With transition-state theory on HSE06-D3(BJ)//r²SCAN+rVV10, we obtain for the reaction C2H5* → C2H4 + H* at a full inhibitor layer of iodoethane (bound by EtI → C2H5* + I*; 1.7 per nm²) on a-HfO2 with a surface OH coverage of 6.7 per nm² (1.19 nm² cell) (remark: r2SCAN+rVV10 missed its lab check on layers' densities and losses; one patch of a glass that a learned potential made) an Arrhenius activation energy of the forward reaction at 250 °C of 2.14 eV, a log10 k_fwd (k_fwd in s⁻¹) at 250 °C of -7.6, a base-10 logarithm of the reverse rate coefficient in s⁻¹ at 250 °C of 1.3, an Ea for desorption of the gaseous product (Arrhenius, 250 °C) of 0.45 eV and a 250 °C desorption rate constant of the gaseous product, as log10(k/s⁻¹) of 10.8.
With transition-state theory on rev-vdW-DF2//r²SCAN+rVV10, we obtain for the reaction C4H9S* + H* → BuSH at a full inhibitor layer of butanethiol (bound by BuSH + OH* → C4H9S* + H2O; 2.7 per nm²) on a-TiO2 with a surface OH coverage of 4.1 per nm² (1.46 nm² cell) (remark: r2SCAN+rVV10 missed its lab check on layers' densities and losses; a higher saddle may lie on the way; one patch of a glass that a learned potential made; the reference surface relaxed to a lower form) an Arrhenius activation energy of the forward reaction at 250 °C of 0.67 eV, a log10 k_fwd (k_fwd in s⁻¹) at 250 °C of 6.3 and a base-10 logarithm of the reverse rate coefficient in s⁻¹ at 250 °C of 2.4.
With transition-state theory on rev-vdW-DF2//r²SCAN+rVV10, we obtain for the reaction C2H5S* + H* → EtSH at a full inhibitor layer of ethanethiol (bound by EtSH + OH* → C2H5S* + H2O; 4.5 per nm²) on amorphous Al2O3 with 7.2 OH per nm² (1.11 nm² cell) (remark: r2SCAN+rVV10 missed its lab check on layers' densities and losses; an unconfirmed saddle; one patch of a glass that a learned potential made; the slab has a lower form; with estimated vibrations) an Arrhenius activation energy of the forward reaction at 250 °C of 0.90 eV, a log10 k_fwd (k_fwd in s⁻¹) at 250 °C of 4.8 and a base-10 logarithm of the reverse rate coefficient in s⁻¹ at 250 °C of 12.3.
Calculations on the reaction C6H6N* + H* → aniline at a full inhibitor layer of aniline (bound by aniline + OH* → C6H6N* + H2O; 2.3 per nm²) on hydroxylated m-ZrO2(-111) with 4.5 × 10¹⁴ bridging OH/cm² (1.33 nm² cell) with transition-state theory on rev-vdW-DF2//r²SCAN+rVV10 (remark: r2SCAN+rVV10 missed its lab check on layers' densities and losses) yield an Arrhenius activation energy of the forward reaction at 250 °C of 0.16 eV, a log10 k_fwd (k_fwd in s⁻¹) at 250 °C of 11.1, a base-10 logarithm of the reverse rate coefficient in s⁻¹ at 250 °C of 10.0, an Ea for desorption of the gaseous product (Arrhenius, 250 °C) of 1.41 eV and a 250 °C desorption rate constant of the gaseous product, as log10(k/s⁻¹) of 4.4.
Calculations on the reaction 2 C6H5S* → (C6H5S)2 at a full inhibitor layer of benzenethiol (bound by PhSH → C6H5S* + ½ H2; 5.4 per nm²) on Cu(111) (clean surface) (1.48 nm² cell) with transition-state theory on r²SCAN+rVV10 (remark: this method missed its lab check on layers' densities and losses; from a constrained structure, not a true saddle; with estimated vibrations) yield an Arrhenius activation energy of the forward reaction at 250 °C of 2.02 eV, a log10 of the forward pre-exponential factor (in s⁻¹) at 250 °C of 13.5 and a log10 k_fwd (k_fwd in s⁻¹) at 250 °C of -6.0.
With transition-state theory on r²SCAN+rVV10, we obtain for the reaction C4H9S* → C4H8 + SH* at a full inhibitor layer of butanethiol (bound by BuSH → C4H9S* + ½ H2; 6.1 per nm²) on Co(0001) (clean surface) (1.47 nm² cell) (remark: this method missed its lab check on layers' densities and losses; a higher saddle may lie on the way; with estimated vibrations) an Arrhenius activation energy of the forward reaction at 250 °C of 2.11 eV, a log10 of the forward pre-exponential factor (in s⁻¹) at 250 °C of 13.2, a log10 k_fwd (k_fwd in s⁻¹) at 250 °C of -7.2 and a base-10 logarithm of the reverse rate coefficient in s⁻¹ at 250 °C of 1.6.
With transition-state theory on r²SCAN+rVV10, we obtain for the reaction C4H9* → C4H8 + H* at a full inhibitor layer of butanethiol (bound by BuSH → C4H9* + S* + ½ H2; 2.7 per nm²) on W(110) (clean surface) (1.48 nm² cell) (remark: this method missed its lab check on layers' densities and losses) an Arrhenius activation energy of the forward reaction at 250 °C of 0.18 eV, a log10 of the forward pre-exponential factor (in s⁻¹) at 250 °C of 13.3, a log10 k_fwd (k_fwd in s⁻¹) at 250 °C of 11.5, a base-10 logarithm of the reverse rate coefficient in s⁻¹ at 250 °C of 10.7, an Ea for desorption of the gaseous product (Arrhenius, 250 °C) of 1.28 eV and a log10 of the attempt frequency for desorption of the volatile product in s⁻¹ at 250 °C of 18.4.
Calculations on the reaction C4H9S* → C4H8 + SH* at a full inhibitor layer of butanethiol (bound by BuSH + OH* → C4H9S* + H2O; 4.1 per nm²) on amorphous MoO3 with 4.1 OH per nm² (a model of molybdenum's native oxide) (1.46 nm² cell) with transition-state theory on optB88-vdW//r²SCAN+rVV10 (remark: r2SCAN+rVV10 missed its lab check on layers' densities and losses; its electronic state is in doubt; may be too low, as electrons probably enter the slab's coarsely sampled conduction band; one patch of a glass that a learned potential made) yield an Arrhenius activation energy of the forward reaction at 250 °C of 1.95 eV, a log10 k_fwd (k_fwd in s⁻¹) at 250 °C of -5.1 and a base-10 logarithm of the reverse rate coefficient in s⁻¹ at 250 °C of 0.8.
Calculations on the reaction C5H9O* → C4H9* + CO* at a full inhibitor layer of pivalic acid (bound by tBuCOOH → C5H9O* + O* + ½ H2; 2.6 per nm²) on Mo(110) (clean surface) (1.54 nm² cell) with transition-state theory on rev-vdW-DF2//r²SCAN+rVV10 (remark: r2SCAN+rVV10 missed its lab check on layers' densities and losses) yield an Arrhenius activation energy of the forward reaction at 250 °C of 1.63 eV, a log10 k_fwd (k_fwd in s⁻¹) at 250 °C of -2.4 and a lg(rf / s⁻¹) per site, reverse reaction excluded, T = 250 °C of -2.5.
Calculations on the reaction C4H7O* → C3H7* + CO* at a full inhibitor layer of butanal (bound by butanal → C4H7O* + H*; 3.8 per nm²) on bare (001) face of TiSi2 in the C54 structure (Strukturbericht notation) (1.57 nm² cell) with transition-state theory on optB88-vdW//r²SCAN+rVV10 (remark: r2SCAN+rVV10 missed its lab check on layers' densities and losses; the slab has a lower form) yield an Arrhenius activation energy of the forward reaction at 250 °C of 1.42 eV, a log10 k_fwd (k_fwd in s⁻¹) at 250 °C of -0.2 and a lg(rf / s⁻¹) per site, reverse reaction excluded, T = 250 °C of -0.2.
With transition-state theory on optB88-vdW//r²SCAN+rVV10, we obtain for the reaction C3H9OSi* + H* → C3H10OSi at a full inhibitor layer of (dimethylamino)trimethylsilane (bound by SiMe3(NMe2) + H* → SiC3H9* + C2H7N; 3.9 per nm²) on a-Ta2O5 with a surface OH coverage of 4.7 per nm² (1.27 nm² cell) (remark: r2SCAN+rVV10 missed its lab check on layers' densities and losses; one patch of a glass that a learned potential made; the slab has a lower form) an Arrhenius activation energy of the forward reaction at 250 °C of 1.03 eV, a log10 k_fwd (k_fwd in s⁻¹) at 250 °C of 2.8, a base-10 logarithm of the reverse rate coefficient in s⁻¹ at 250 °C of 7.3, an Ea for desorption of the gaseous product (Arrhenius, 250 °C) of 1.01 eV and a 250 °C desorption rate constant of the gaseous product, as log10(k/s⁻¹) of 9.7.
With transition-state theory on r²SCAN+rVV10, we obtain for the reaction C6H4N3* + H* → benzotriazole at a full inhibitor layer of benzotriazole (bound by benzotriazole + NH2* → C6H4N3* + NH3; 3.4 per nm²) on amorphous Si3N4 with 4.3 NH2 and 4.3 NH per nm² (1.16 nm² cell) (remark: this method missed its lab check on layers' densities and losses; its edge-sharing tetrahedra may be unusually reactive; one patch of a glass that a learned potential made; the products lie above the transition state; the saddle may be that of another motion; the slab has a lower form) an Arrhenius activation energy of the forward reaction at 250 °C of 3.18 eV, a log10 of the forward pre-exponential factor (in s⁻¹) at 250 °C of 13.6, a log10 k_fwd (k_fwd in s⁻¹) at 250 °C of -17.1 and a base-10 logarithm of the reverse rate coefficient in s⁻¹ at 250 °C of 12.9.
With transition-state theory on optB88-vdW//r²SCAN+rVV10, we obtain for the reaction C3H9OSi* + H* → C3H10OSi at a full inhibitor layer of (diethylamino)trimethylsilane (bound by SiMe3(NEt2) + H* → SiC3H9* + C4H11N; 2.8 per nm²) on a-SiO2 with a surface OH coverage of 4.1 per nm² (1.45 nm² cell) (remark: r2SCAN+rVV10 missed its lab check on layers' densities and losses; a lower path may exist; an unconfirmed saddle; one patch of a glass that a learned potential made; the slab has a lower form; with estimated vibrations) an Arrhenius activation energy of the forward reaction at 250 °C of 1.51 eV, a log10 k_fwd (k_fwd in s⁻¹) at 250 °C of -1.1 and a base-10 logarithm of the reverse rate coefficient in s⁻¹ at 250 °C of 10.5.
Calculations on the reaction C4H9S* → C4H8 + S* + H* at a full inhibitor layer of butanethiol (bound by BuSH + OH* → C4H9S* + H2O; 4.1 per nm²) on amorphous WO3 slab with a surface OH density of 4.1 per nm², modeling the native oxide on tungsten (1.46 nm² cell) with transition-state theory on ωB97M-V//r²SCAN+rVV10 (remark: r2SCAN+rVV10 missed its lab check on layers' densities and losses; one patch of a glass that a learned potential made) yield an Arrhenius activation energy of the forward reaction at 250 °C of 2.09 eV, a log10 k_fwd (k_fwd in s⁻¹) at 250 °C of -7.4, a base-10 logarithm of the reverse rate coefficient in s⁻¹ at 250 °C of 0.4, an Ea for desorption of the gaseous product (Arrhenius, 250 °C) of 0.47 eV and a 250 °C desorption rate constant of the gaseous product, as log10(k/s⁻¹) of 12.2.
Calculations on the reaction C6H13S* → C6H12 + SH* at a full inhibitor layer of hexanethiol (bound by HexSH → C6H13S* + ½ H2; 5.7 per nm²) on bare Ru(0001) (1.57 nm² cell) with transition-state theory on optB88-vdW//r²SCAN+rVV10 (remark: r2SCAN+rVV10 missed its lab check on layers' densities and losses; a lower path may exist; with estimated vibrations) yield an Arrhenius activation energy of the forward reaction at 250 °C of 1.57 eV, a log10 k_fwd (k_fwd in s⁻¹) at 250 °C of -1.9 and a base-10 logarithm of the reverse rate coefficient in s⁻¹ at 250 °C of 10.2.
With transition-state theory on r²SCAN+rVV10, we obtain for the reaction C4H12NOSi* + H* → C4H13NOSi at a full inhibitor layer of bis(dimethylamino)dimethylsilane (bound by SiMe2(NMe2)2 + H* → SiC4H12N* + C2H7N; 1.4 per nm²) on Cu2O(100) with bridging OH at an areal density of 5.6/nm², standing in for copper's native oxide (1.43 nm² cell) (remark: this method missed its lab check on layers' densities and losses; a higher saddle may lie on the way; the saddle may be that of another motion) an Arrhenius activation energy of the forward reaction at 250 °C of 1.94 eV, a log10 of the forward pre-exponential factor (in s⁻¹) at 250 °C of 12.4, a log10 k_fwd (k_fwd in s⁻¹) at 250 °C of -6.3 and a base-10 logarithm of the reverse rate coefficient in s⁻¹ at 250 °C of 11.3.
Calculations on the reaction C4H9S* → C4H8 + SH* at a full inhibitor layer of butanethiol (bound by BuSH → C4H9S* + ½ H2; 5.6 per nm²) on bare TiN(100) slab (1.78 nm² cell) with transition-state theory on optB88-vdW//r²SCAN+rVV10 (remark: r2SCAN+rVV10 missed its lab check on layers' densities and losses; with estimated vibrations) yield an Arrhenius activation energy of the forward reaction at 250 °C of 2.54 eV, a log10 k_fwd (k_fwd in s⁻¹) at 250 °C of -10.9, a base-10 logarithm of the reverse rate coefficient in s⁻¹ at 250 °C of -5.7 and a 250 °C desorption rate constant of the gaseous product, as log10(k/s⁻¹) of 12.3.